PET-OMat-S (machine-learned potential) run on ordered Sn₀.₅Si₀.₅O₂ [Pmn2₁, No. 31], +1% biaxial strain in the (001) plane finished: energy relative to the unstrained cell = 2.202 meV/atom, mean in-plane stress, positive in tension = 3.420 GPa
PET-OMat-S (machine-learned potential) run on Ga₃Al₃N₃As₂P [P31m, No. 157], -1.2% biaxial strain in the (0001) plane finished: energy relative to the unstrained cell = 2.508 meV/atom, mean in-plane stress, positive in tension = -1.980 GPa
PBE run on ordered Sn₀.₂₅Si₀.₂₅Ge₀.₅ [P-4m2, No. 115], +1% biaxial strain in the (001) plane finished: energy relative to the unstrained cell = 1.616 meV/atom, mean in-plane stress, positive in tension = 1.037 GPa
PET-MAD-S 1.6 (machine-learned potential) run on Ti5C2N3 [I4/mmm], +1% biaxial strain in the (110) plane finished: energy relative to the unstrained cell = 3.572 meV/atom, mean in-plane stress, positive in tension = 5.725 GPa